Relaxed structures from a DFT study of these cases:
- (cyclopentadienyl)trimethoxohafnium adsorbed on a full inhibitor layer of butanethiol (bound by BuSH + OH* → C4H9S* + H2O; 3.3 per nm²) on amorphous HfO2 with 6.7 OH per nm²
- the reaction [C4H9S]* + HfCp(OMe)3 → OMe* + [C4H9S]Hf(C5H5)(OMe)2 (HfCp(OMe)3 = (cyclopentadienyl)trimethoxohafnium) at a full inhibitor layer of butanethiol (bound by BuSH + OH* → C4H9S* + H2O; 3.3 per nm²) on amorphous HfO2 with 6.7 OH per nm²
- the reaction O-H* + HfCp(OMe)3 → O-Hf(C5H5)(OMe)2* + MeOH (HfCp(OMe)3 = (cyclopentadienyl)trimethoxohafnium) at a full inhibitor layer of butanethiol (bound by BuSH + OH* → C4H9S* + H2O; 3.3 per nm²) on amorphous HfO2 with 6.7 OH per nm²
- the reaction O-H* + HfCp(OMe)3 → O-Hf(OMe)3* + CpH (HfCp(OMe)3 = (cyclopentadienyl)trimethoxohafnium) at a full inhibitor layer of butanethiol (bound by BuSH + OH* → C4H9S* + H2O; 3.3 per nm²) on amorphous HfO2 with 6.7 OH per nm²
- (cyclopentadienyl)trimethoxohafnium adsorbed on a full inhibitor layer of butanethiol (bound by BuSH + OH* → C4H9S* + H2O; 3.3 per nm²), less one molecule per cell, on amorphous HfO2 with 6.7 OH per nm²
- the reaction O-H* + HfCp(OMe)3 → O-Hf(C5H5)(OMe)2* + MeOH (HfCp(OMe)3 = (cyclopentadienyl)trimethoxohafnium) at a full inhibitor layer of butanethiol (bound by BuSH + OH* → C4H9S* + H2O; 3.3 per nm²), less one molecule per cell, on amorphous HfO2 with 6.7 OH per nm²
- the reaction O-H* + HfCp(OMe)3 → O-Hf(OMe)3* + CpH (HfCp(OMe)3 = (cyclopentadienyl)trimethoxohafnium) at a full inhibitor layer of butanethiol (bound by BuSH + OH* → C4H9S* + H2O; 3.3 per nm²), less one molecule per cell, on amorphous HfO2 with 6.7 OH per nm²
- the reaction [C4H9S]* + HfCp(OMe)3 → OMe* + [C4H9S]Hf(C5H5)(OMe)2 (HfCp(OMe)3 = (cyclopentadienyl)trimethoxohafnium) at a full inhibitor layer of butanethiol (bound by BuSH + OH* → C4H9S* + H2O; 3.3 per nm²), less one molecule per cell, on amorphous HfO2 with 6.7 OH per nm²

They can include metastable forms and reference structures, such as a clean host or a free molecule. Learned potentials proposed many of the starting structures, and made any amorphous part.

A slab (C19H48Hf29O62S3), relaxed in r2SCAN+rVV10 with the first 49 atoms held:
161
Lattice="11.0452 0 0 -0.3012 10.8186 0 0 0 32.5" pbc="T T F"
H 3.936 6.808 6
O 4.147 7.473 6.655
H 0.503 1.544 7.021
H 2.618 3.776 7.005
O 1.034 0.885 7.479
O 1.971 3.436 7.627
H 6.892 8.544 7.691
O 1.544 9.102 7.869
O 9.528 8.735 8.066
Hf 3.057 7.979 8.209
H 4.377 10.627 8.22
O 2.018 6.307 8.3
O 4.565 9.685 8.312
O 6.901 8.257 8.61
Hf -0.088 9.996 8.559
O 10.165 4.413 8.75
Hf 2.333 1.742 8.914
O 4.261 1.958 8.916
Hf 1.026 4.792 8.981
H 6.879 6.044 8.958
O 9.872 0.572 9.287
O 6.962 5.309 9.578
O 7.571 2.533 9.751
Hf 8.725 8.243 9.782
O 1.72 0.124 9.932
Hf 5.617 9.168 10.042
O 1.548 3.061 10.13
Hf 8.717 4.309 10.109
O 3.958 7.954 10.117
Hf 5.618 2.347 10.356
O 9.403 6.454 10.389
O 10.53 9.066 10.431
O 5.564 0.263 10.567
Hf 8.797 1.012 10.78
O 7.66 9.826 10.836
O 0.983 5.385 10.872
O 5.046 4.194 10.951
O 6.887 7.56 10.973
O 9.74 2.813 11.216
Hf 6.206 5.764 11.69
O 1.466 8.172 11.661
Hf 0.733 10.249 11.7
Hf -0.152 6.857 11.828
Hf 0.517 3.438 11.92
O 7.726 4.499 11.956
O 4.279 2.079 12.061
O 6.846 1.814 12.203
Hf 3.387 7.977 12.179
O 5.192 9.052 12.168
O 9.972 0.19 12.259
O 1.009 1.502 12.362
O 4.178 6.149 12.361
O 10.277 5.031 12.606
O 2.805 10.187 12.593
Hf 5.13 0.315 12.683
Hf 7.377 8.715 12.734
Hf 4.026 3.96 12.807
O 9.395 8.118 12.799
O 2.04 4.129 13.189
O 6.81 6.874 13.395
O 6.667 10.451 13.532
Hf 7.392 3.181 13.584
O 5.78 4.379 13.61
O 0.43 9.901 13.712
O 0.392 6.845 13.908
Hf 10.783 1.075 13.996
O 8.846 1.793 14.288
O -0.026 3.148 14.259
O 3.037 8.068 14.267
O 3.786 2.77 14.546
O 4.427 0.151 14.65
Hf 10.268 5.133 14.59
Hf 10.138 8.608 14.743
Hf 2.229 10.08 14.744
O 8.265 4.747 14.818
O 7.884 8.709 14.918
O 6.474 1.906 15.022
O 1.566 1.173 15.073
Hf 1.929 3.338 15.144
Hf 7.882 0.246 15.152
H 4.843 7.413 15.159
Hf 7.483 6.67 15.269
O 3.268 5.207 15.421
Hf 1.895 6.809 15.414
O 9.579 10.532 15.353
O 9.508 6.836 15.6
O 5.44 7.009 15.816
O 0.915 8.6 15.822
O 0.793 5.024 15.863
Hf 4.657 1.714 15.991
H 6.384 3.599 16.512
O 5.448 3.59 16.74
O 2.981 2.82 16.941
Hf 4.512 5.458 16.973
H 8.105 3.985 17.058
O 2.978 7.038 17.184
S 3.062 10.456 17.237
H 1.108 0.444 17.344
S 6.759 0.474 17.433
H 10.237 3.059 17.535
H 3.051 7.912 17.597
S 7.051 6.032 17.746
H 5.539 9.085 17.671
H 2.707 2.694 17.858
C 8.005 4.5 18.018
H 9.92 5.481 17.963
C 1.799 0.057 18.096
H 0.862 8.832 18.158
H 7.176 9.182 18.336
C 6.209 9.688 18.287
H 9.921 10.323 18.421
C 10.167 3.428 18.569
H 1.089 4.329 18.615
C 9.392 4.737 18.571
H 7.418 3.862 18.678
H 2.033 0.862 18.793
O 4.083 5.04 18.843
C 0.886 9.693 18.83
H 1.048 2.634 19.125
H 9.603 2.664 19.118
C 0.508 3.577 19.158
H 9.763 7.96 19.224
C 10.506 9.996 19.29
H 9.334 5.142 19.588
H 4.427 8.104 19.643
H 4.767 10.572 19.598
H 1.512 9.42 19.69
C 5.623 9.892 19.674
C 9.839 8.788 19.935
H 10.813 0.022 19.989
H 1.696 6.619 19.957
H 0.468 3.883 20.206
O 3.125 2.575 20.309
H 6.721 2.715 20.253
C 5.165 8.578 20.302
H 8.829 9.022 20.281
H 6.362 10.383 20.317
H 6.926 5.414 20.419
H 6.008 7.88 20.358
Hf 3.982 4.315 20.617
H 10.411 8.434 20.796
H 3.088 0.598 20.89
H 1.536 1.456 20.992
C 6.31 3.351 21.025
C 1.674 6.419 21.037
C 2.62 1.559 21.133
C 6.413 4.762 21.111
H 0.666 6.085 21.304
O 2.621 5.451 21.398
H 1.869 7.359 21.566
H 3.719 9.488 21.633
C 4.556 8.786 21.682
C 5.533 2.904 22.118
H 4.174 7.852 22.098
H 2.795 1.764 22.196
H 5.26 1.878 22.314
C 5.69 5.181 22.254
H 5.291 9.197 22.38
H 5.576 6.199 22.594
C 5.148 4.03 22.877
H 4.526 4.024 23.76

A slab (C12H38Hf28O60S3), relaxed in r2SCAN+rVV10 with the first 49 atoms held:
141
Lattice="11.0452 0 0 -0.3012 10.8186 0 0 0 30" pbc="T T F"
H 3.936 6.808 6
O 4.147 7.473 6.655
H 0.503 1.544 7.021
H 2.618 3.776 7.005
O 1.034 0.885 7.479
O 1.971 3.436 7.627
H 6.892 8.544 7.691
O 1.544 9.102 7.87
O 9.528 8.735 8.066
Hf 3.057 7.979 8.209
H 4.377 10.627 8.22
O 2.018 6.307 8.3
O 4.565 9.685 8.312
O 6.901 8.257 8.61
Hf -0.088 9.996 8.559
O 10.165 4.413 8.75
Hf 2.333 1.742 8.914
O 4.261 1.958 8.916
Hf 1.026 4.792 8.981
H 6.879 6.044 8.958
O 9.872 0.572 9.287
O 6.962 5.309 9.578
O 7.571 2.533 9.751
Hf 8.725 8.243 9.782
O 1.72 0.124 9.932
Hf 5.617 9.168 10.042
O 1.548 3.061 10.13
Hf 8.717 4.309 10.109
O 3.958 7.954 10.117
Hf 5.618 2.347 10.356
O 9.403 6.454 10.389
O 10.53 9.066 10.431
O 5.564 0.263 10.567
Hf 8.797 1.012 10.78
O 7.66 9.826 10.836
O 0.983 5.385 10.872
O 5.046 4.194 10.951
O 6.887 7.56 10.973
O 9.74 2.813 11.216
Hf 6.206 5.764 11.69
O 1.466 8.172 11.661
Hf 0.733 10.249 11.7
Hf -0.152 6.857 11.828
Hf 0.517 3.438 11.92
O 7.726 4.499 11.956
O 4.279 2.079 12.061
O 6.846 1.814 12.203
Hf 3.387 7.977 12.179
O 5.192 9.052 12.168
O 9.966 0.19 12.263
O 1.005 1.498 12.358
O 4.18 6.152 12.36
O 10.276 5.032 12.609
O 2.802 10.185 12.59
Hf 5.134 0.318 12.68
Hf 7.377 8.715 12.736
Hf 4.024 3.962 12.804
O 9.396 8.12 12.796
O 2.041 4.128 13.182
O 6.827 6.867 13.398
O 6.663 10.45 13.539
Hf 7.383 3.183 13.597
O 5.777 4.389 13.615
O 0.424 9.897 13.709
O 0.394 6.846 13.906
Hf 10.777 1.072 13.993
O 8.84 1.795 14.284
O -0.025 3.143 14.251
O 3.04 8.067 14.263
O 3.791 2.766 14.532
O 4.423 0.154 14.641
Hf 10.276 5.126 14.591
Hf 10.13 8.61 14.739
Hf 2.228 10.082 14.733
O 8.274 4.738 14.835
O 7.891 8.704 14.917
O 6.463 1.923 15.042
O 1.576 1.161 15.059
Hf 1.933 3.314 15.142
H 4.874 7.493 15.15
Hf 7.879 0.254 15.155
Hf 7.491 6.659 15.274
O 3.295 5.21 15.397
Hf 1.889 6.823 15.407
O 9.575 10.534 15.353
O 9.512 6.833 15.6
O 0.822 5.03 15.848
O 5.456 7.064 15.803
O 0.912 8.597 15.817
Hf 4.629 1.703 15.995
H 6.322 3.578 16.701
H 10.307 3.105 16.84
O 5.365 3.585 16.817
O 2.873 2.684 16.944
Hf 4.502 5.503 16.917
O 3.015 7.106 17.167
S 3.1 10.398 17.221
H 1.166 0.375 17.359
S 6.751 0.469 17.422
H 8.017 3.883 17.382
H 3.152 8.038 17.421
H 5.601 9.054 17.644
H 3.021 3.298 17.693
C 10.249 2.654 17.836
H 9.861 5.502 17.788
S 7.003 6.033 17.775
H 0.043 1.966 17.934
H 9.332 2.061 17.871
C 1.554 10.813 18.113
C 7.991 4.562 18.238
H 0.891 8.78 18.158
H 7.241 9.193 18.29
C 6.258 9.67 18.261
O 3.577 4.819 18.548
H 9.994 10.345 18.461
C 9.414 4.941 18.615
H 2.089 0.815 18.794
C 0.937 9.631 18.841
C 10.285 3.723 18.924
H 2.91 5.346 18.993
H 0.269 4.07 19.059
H 7.47 4.059 19.055
H 9.732 7.971 19.116
C 10.565 9.957 19.313
H 9.394 5.617 19.474
H 4.585 7.989 19.607
H 4.796 10.467 19.607
H 1.563 9.336 19.691
C 5.685 9.83 19.658
H 9.981 3.277 19.877
C 9.851 8.739 19.885
H 10.594 10.764 20.055
H 6.186 7.83 20.294
C 5.308 8.484 20.268
H 8.855 8.992 20.257
H 6.409 10.348 20.297
H 10.414 8.299 20.712
H 3.823 9.259 21.642
C 4.712 8.625 21.661
H 4.425 7.656 22.073
H 5.427 9.081 22.349

A slab (C20H52Hf29O63S3), relaxed in r2SCAN+rVV10 with the first 49 atoms held:
167
Lattice="11.0452 0 0 -0.3012 10.8186 0 0 0 32.5" pbc="T T F"
H 3.936 6.808 6
O 4.147 7.473 6.655
H 0.503 1.544 7.021
H 2.618 3.776 7.005
O 1.034 0.885 7.479
O 1.971 3.436 7.627
H 6.892 8.544 7.691
O 1.544 9.102 7.869
O 9.528 8.735 8.066
Hf 3.057 7.979 8.209
H 4.377 10.627 8.22
O 2.018 6.307 8.3
O 4.565 9.685 8.312
O 6.901 8.257 8.61
Hf -0.088 9.996 8.559
O 10.165 4.413 8.75
Hf 2.333 1.742 8.914
O 4.261 1.958 8.916
Hf 1.026 4.792 8.981
H 6.879 6.044 8.958
O 9.872 0.572 9.287
O 6.962 5.309 9.578
O 7.571 2.533 9.751
Hf 8.725 8.243 9.782
O 1.72 0.124 9.932
Hf 5.617 9.168 10.042
O 1.548 3.061 10.13
Hf 8.717 4.309 10.109
O 3.958 7.954 10.117
Hf 5.618 2.347 10.356
O 9.403 6.454 10.389
O 10.53 9.066 10.431
O 5.564 0.263 10.567
Hf 8.797 1.012 10.78
O 7.66 9.826 10.836
O 0.983 5.385 10.872
O 5.046 4.194 10.951
O 6.887 7.56 10.973
O 9.74 2.813 11.216
Hf 6.206 5.764 11.69
O 1.466 8.172 11.661
Hf 0.733 10.249 11.7
Hf -0.152 6.857 11.828
Hf 0.517 3.438 11.92
O 7.726 4.499 11.956
O 4.279 2.079 12.061
O 6.846 1.814 12.203
Hf 3.387 7.977 12.179
O 5.192 9.052 12.168
O 9.97 0.188 12.26
O 1.008 1.499 12.354
O 4.178 6.149 12.362
O 10.274 5.032 12.6
O 2.805 10.183 12.591
Hf 5.133 0.315 12.679
Hf 7.377 8.713 12.735
Hf 4.027 3.961 12.804
O 9.394 8.117 12.795
O 2.045 4.134 13.189
O 6.811 6.872 13.397
O 6.664 10.451 13.531
Hf 7.385 3.182 13.595
O 5.777 4.385 13.613
O 0.431 9.9 13.71
O 0.394 6.845 13.903
Hf 10.782 1.076 13.991
O -0.022 3.15 14.24
O 8.844 1.797 14.283
O 3.038 8.067 14.266
O 4.42 0.161 14.644
O 3.793 2.784 14.557
Hf 10.269 5.133 14.583
Hf 10.137 8.608 14.739
Hf 2.233 10.076 14.735
O 8.27 4.742 14.821
O 7.889 8.709 14.915
O 6.471 1.917 15.047
Hf 7.883 0.246 15.147
O 1.571 1.172 15.056
Hf 1.927 3.336 15.147
H 4.861 7.447 15.176
Hf 7.49 6.66 15.271
Hf 1.892 6.81 15.414
O 9.581 10.534 15.35
O 3.267 5.204 15.453
O 9.511 6.835 15.594
O 5.456 7.032 15.828
O 0.909 8.595 15.819
O 0.793 5.027 15.856
Hf 4.64 1.709 15.996
H 6.345 3.583 16.695
H 10.392 3.009 16.812
O 5.389 3.578 16.817
O 2.93 2.785 16.954
Hf 4.512 5.503 16.988
H 1.022 0.193 17.119
H 8.083 3.914 17.198
O 2.99 7.083 17.168
S 3.036 10.427 17.258
S 6.714 0.4 17.394
H 3.073 7.976 17.54
H 9.211 2.033 17.686
S 7.063 6.016 17.747
H 5.48 9.02 17.66
H 2.564 2.537 17.816
C 10.183 2.526 17.773
H 9.958 5.391 17.824
H 10.924 1.742 17.92
C 1.379 10.791 17.959
C 8.023 4.506 18.115
H 7.197 9.056 18.076
H 9.842 10.009 18.086
C 6.246 9.58 18.198
H 0.934 8.714 18.278
H 1.784 0.876 18.556
C 9.429 4.818 18.595
C 0.796 9.667 18.795
C 10.211 3.543 18.907
H 7.454 3.938 18.853
O 4.06 5.154 18.866
C 10.348 9.869 19.05
H 0.203 3.812 19.13
H 9.803 7.781 19.2
H 9.382 5.461 19.478
H 1.502 5.46 19.641
H 10.187 10.798 19.612
C 5.893 9.72 19.667
H 9.809 3.078 19.815
H 4.881 7.825 19.823
C 9.735 8.694 19.797
H 1.323 9.604 19.753
H 4.988 10.333 19.762
O 2.632 2.555 19.891
H 7.559 1.775 19.976
H 8.68 8.865 20.024
O 5.803 2.811 20.186
Hf 4.139 3.783 20.222
H 6.581 7.753 20.205
H 6.694 10.262 20.179
H 2.288 7.902 20.281
C 5.684 8.367 20.335
H 0.798 1.794 20.447
C 1.359 5.978 20.579
H 10.257 8.51 20.74
C 1.822 1.867 20.823
C 6.954 2.258 20.752
H 2.199 0.852 20.99
C 2.23 7.101 21.028
H 7.559 3.033 21.237
H 3.266 6.765 21.161
H 6.698 1.502 21.503
H 10.664 5.022 21.46
C 0.398 5.772 21.504
H 1.79 2.392 21.786
C 5.363 8.508 21.816
O 3.958 4.45 22
H 4.441 9.077 21.967
C 1.617 7.532 22.318
H 5.238 7.534 22.295
H 6.166 9.034 22.339
C 0.557 6.742 22.583
H 1.994 8.337 22.934
C 3.67 4.857 23.304
H 2.593 4.802 23.489
H 3.983 5.894 23.463
H -0.084 6.802 23.453
H 4.191 4.222 24.027

A slab (C15H46Hf29O63S3), relaxed in r2SCAN+rVV10 with the first 49 atoms held:
156
Lattice="11.0452 0 0 -0.3012 10.8186 0 0 0 32.5" pbc="T T F"
H 3.936 6.808 6
O 4.147 7.473 6.655
H 0.503 1.544 7.021
H 2.618 3.776 7.005
O 1.034 0.885 7.479
O 1.971 3.436 7.627
H 6.892 8.544 7.691
O 1.544 9.102 7.869
O 9.528 8.735 8.066
Hf 3.057 7.979 8.209
H 4.377 10.627 8.22
O 2.018 6.307 8.3
O 4.565 9.685 8.312
O 6.901 8.257 8.61
Hf -0.088 9.996 8.559
O 10.165 4.413 8.75
Hf 2.333 1.742 8.914
O 4.261 1.958 8.916
Hf 1.026 4.792 8.981
H 6.879 6.044 8.958
O 9.872 0.572 9.287
O 6.962 5.309 9.578
O 7.571 2.533 9.751
Hf 8.725 8.243 9.782
O 1.72 0.124 9.932
Hf 5.617 9.168 10.042
O 1.548 3.061 10.13
Hf 8.717 4.309 10.109
O 3.958 7.954 10.117
Hf 5.618 2.347 10.356
O 9.403 6.454 10.389
O 10.53 9.066 10.431
O 5.564 0.263 10.567
Hf 8.797 1.012 10.78
O 7.66 9.826 10.836
O 0.983 5.385 10.872
O 5.046 4.194 10.951
O 6.887 7.56 10.973
O 9.74 2.813 11.216
Hf 6.206 5.764 11.69
O 1.466 8.172 11.661
Hf 0.733 10.249 11.7
Hf -0.152 6.857 11.828
Hf 0.517 3.438 11.92
O 7.726 4.499 11.956
O 4.279 2.079 12.061
O 6.846 1.814 12.203
Hf 3.387 7.977 12.179
O 5.192 9.052 12.168
O 9.971 0.191 12.259
O 1.007 1.502 12.359
O 4.182 6.151 12.363
O 10.276 5.032 12.609
O 2.804 10.19 12.592
Hf 5.134 0.316 12.684
Hf 7.378 8.709 12.737
Hf 4.03 3.961 12.807
O 9.396 8.122 12.797
O 2.043 4.125 13.181
O 6.826 6.863 13.399
O 6.668 10.447 13.531
Hf 7.395 3.18 13.586
O 5.784 4.38 13.612
O 0.429 9.903 13.712
O 0.386 6.85 13.905
Hf 10.78 1.074 13.993
O 8.845 1.791 14.287
O -0.026 3.148 14.254
O 3.034 8.075 14.259
O 3.794 2.773 14.547
Hf 10.267 5.131 14.594
O 4.427 0.15 14.653
Hf 10.134 8.607 14.742
Hf 2.228 10.085 14.741
O 8.268 4.732 14.844
O 7.886 8.703 14.921
O 6.473 1.902 15.014
O 1.566 1.178 15.066
Hf 1.928 3.335 15.131
H 4.857 7.403 15.14
Hf 7.881 0.242 15.152
Hf 7.489 6.655 15.281
O 3.269 5.212 15.389
Hf 1.892 6.819 15.405
O 9.579 10.532 15.352
O 9.511 6.833 15.608
O 5.447 6.995 15.799
O 0.912 8.605 15.819
O 0.802 5.028 15.852
Hf 4.664 1.714 15.99
H 6.408 3.614 16.531
O 5.471 3.589 16.754
O 2.984 2.834 16.932
Hf 4.498 5.447 16.939
O 3 7.081 17.138
H 1.094 0.493 17.292
S 3.038 10.48 17.25
S 6.754 0.456 17.43
H 8.255 4.037 17.481
H 3.078 7.959 17.541
H 5.542 9.055 17.582
H 2.669 2.66 17.827
S 7.002 6.073 17.778
H 9.949 2.55 17.933
H 0.259 3.693 17.867
C 1.763 0.119 18.069
H 0.774 8.911 18.171
H 7.178 9.133 18.243
C 6.209 9.636 18.222
C 7.999 4.651 18.349
H 9.872 5.702 18.389
H 9.871 10.464 18.37
C 10.699 3.072 18.535
H 1.985 0.941 18.751
O 3.906 5.063 18.761
C 0.813 9.788 18.823
H 0.3 2.313 18.975
H 7.361 4.054 19.006
C 9.256 5.108 19.074
H 9.638 8.136 19.281
C 10.437 10.152 19.256
H 4.527 7.925 19.515
C 10.072 3.938 19.621
C 5.629 9.768 19.619
H 4.746 10.413 19.573
H 1.42 9.52 19.697
H 10.764 0.205 19.92
H 8.967 5.776 19.893
C 9.716 9.001 19.945
H 0.962 6.931 20.064
H 6.113 7.758 20.227
C 5.236 8.412 20.197
H 8.703 9.284 20.241
H 9.435 3.323 20.268
H 10.869 4.333 20.258
H 6.352 10.267 20.275
O 2.864 2.643 20.351
Hf 3.485 4.494 20.529
H 3.258 0.639 20.622
H 10.247 8.683 20.846
C 2.738 1.469 21.113
C 1.165 6.678 21.111
H 1.682 1.193 21.221
O 2.087 5.635 21.209
H 6.834 5.59 21.263
O 5.059 4.61 21.627
H 0.218 6.399 21.586
H 1.544 7.577 21.613
C 4.613 8.521 21.582
H 3.717 9.148 21.558
C 6.349 4.966 22.023
H 4.323 7.542 21.97
H 3.165 1.587 22.115
H 6.962 4.072 22.177
H 5.31 8.972 22.294
H 6.321 5.528 22.962

A slab (C9H32Hf28O61S2), relaxed in r2SCAN+rVV10 with the first 49 atoms held:
132
Lattice="11.0452 0 0 -0.3012 10.8186 0 0 0 32.5" pbc="T T F"
H 3.936 6.808 6
O 4.147 7.473 6.655
H 0.503 1.544 7.021
H 2.618 3.776 7.005
O 1.034 0.885 7.479
O 1.971 3.436 7.627
H 6.892 8.544 7.691
O 1.544 9.102 7.869
O 9.528 8.735 8.066
Hf 3.057 7.979 8.209
H 4.377 10.627 8.22
O 2.018 6.307 8.3
O 4.565 9.685 8.312
O 6.901 8.257 8.61
Hf -0.088 9.996 8.559
O 10.165 4.413 8.75
Hf 2.333 1.742 8.914
O 4.261 1.958 8.916
Hf 1.026 4.792 8.981
H 6.879 6.044 8.958
O 9.872 0.572 9.287
O 6.962 5.309 9.578
O 7.571 2.533 9.751
Hf 8.725 8.243 9.782
O 1.72 0.124 9.932
Hf 5.617 9.168 10.042
O 1.548 3.061 10.13
Hf 8.717 4.309 10.109
O 3.958 7.954 10.117
Hf 5.618 2.347 10.356
O 9.403 6.454 10.389
O 10.53 9.066 10.431
O 5.564 0.263 10.567
Hf 8.797 1.012 10.78
O 7.66 9.826 10.836
O 0.983 5.385 10.872
O 5.046 4.194 10.951
O 6.887 7.56 10.973
O 9.74 2.813 11.216
Hf 6.206 5.764 11.69
O 1.466 8.172 11.661
Hf 0.733 10.249 11.7
Hf -0.152 6.857 11.828
Hf 0.517 3.438 11.92
O 7.726 4.499 11.956
O 4.279 2.079 12.061
O 6.846 1.814 12.203
Hf 3.387 7.977 12.179
O 5.192 9.052 12.168
O 9.96 0.186 12.263
O 1.001 1.497 12.354
O 4.196 6.159 12.383
O 10.283 5.034 12.611
O 2.805 10.187 12.584
Hf 5.124 0.314 12.686
Hf 7.39 8.742 12.724
Hf 4.027 3.957 12.8
O 9.393 8.113 12.807
O 2.047 4.141 13.179
O 6.846 6.875 13.376
O 6.664 10.458 13.536
Hf 7.374 3.18 13.601
O 5.782 4.408 13.592
O 0.421 9.886 13.709
O 0.385 6.846 13.929
Hf 10.784 1.07 13.996
O 2.99 8.059 14.247
O 8.843 1.803 14.288
O -0.018 3.145 14.253
O 3.812 2.8 14.548
O 4.417 0.166 14.644
Hf 10.285 5.13 14.6
Hf 2.224 10.083 14.742
O 8.276 4.739 14.826
Hf 10.144 8.6 14.763
O 7.868 8.686 14.918
O 1.578 1.155 15.043
O 6.453 1.932 15.036
H 5.009 6.571 15.012
Hf 1.938 3.346 15.147
Hf 7.876 0.271 15.154
Hf 7.493 6.641 15.195
O 9.562 10.526 15.342
Hf 1.908 6.822 15.437
O 3.255 5.21 15.499
O 9.5 6.825 15.639
O 5.543 6.581 15.826
O 0.9 8.604 15.849
O 0.793 5.02 15.872
Hf 4.63 1.721 16.006
O 2.842 2.647 16.916
O 5.323 3.546 17.001
H 6.257 3.514 17.233
Hf 4.329 5.413 17.236
O 2.994 7.119 17.23
S 3.131 10.393 17.208
S 6.781 0.546 17.428
H 7.719 5.531 17.429
H 7.296 7.301 17.506
H 3.14 8.046 17.496
H 2.882 3.194 17.733
H 1.447 0.777 17.773
H 5.767 9.101 17.826
C 7.206 6.319 18.031
H 0.986 9.852 18.042
C 1.629 10.718 18.205
O 5.909 5.998 18.325
H 7.416 9.407 18.416
C 6.398 9.802 18.378
O 3.153 4.642 18.659
H 7.83 6.439 18.925
H 2.387 5.05 19.064
H 3.858 1.49 19.383
C 2.236 0.102 19.682
H 2.313 2.245 19.686
H 4.838 10.404 19.708
C 5.856 10.01 19.781
C 2.95 1.411 19.992
H 5.314 7.938 20.011
H 2.523 10.073 20.054
H 1.285 0.078 20.229
H 6.453 10.767 20.298
C 5.851 8.707 20.575
H 6.88 8.342 20.673
C 3.312 1.558 21.462
H 3.788 2.52 21.656
H 4.004 0.773 21.778
H 4.184 9.169 21.88
C 5.231 8.867 21.956
H 2.424 1.488 22.096
H 5.268 7.934 22.519
H 5.753 9.631 22.537

A molecule (C11H20HfO2S), relaxed in r2SCAN+rVV10:
35
C11H20HfO2S
C 3.877 0.503 -2.725
C 2.854 -0.567 -2.369
C 1.449 0.004 -2.207
C 0.433 -1.059 -1.825
S -1.267 -0.383 -1.618
H 4.878 0.084 -2.837
H 3.616 0.998 -3.664
H 3.921 1.272 -1.95
H 3.149 -1.064 -1.439
H 2.845 -1.343 -3.142
H 1.454 0.781 -1.436
H 1.133 0.49 -3.136
H 0.742 -1.567 -0.906
H 0.365 -1.826 -2.601
Hf -1.146 -0.048 0.8
C -2.483 1.946 1.496
C -3.147 1.431 0.364
C -3.659 0.15 0.699
C -3.309 -0.124 2.038
C -2.566 0.98 2.53
H -1.969 2.894 1.555
H -3.234 1.911 -0.598
H -4.198 -0.506 0.033
H -3.536 -1.027 2.583
H -2.145 1.071 3.521
C 1.303 2.037 1.33
O 0.464 0.957 1.071
H 0.797 2.793 1.941
H 2.197 1.705 1.866
H 1.619 2.511 0.394
C -0.894 -3.043 2.066
O -0.728 -1.779 1.506
H -1.021 -3.796 1.281
H -1.775 -3.075 2.716
H -0.017 -3.313 2.664
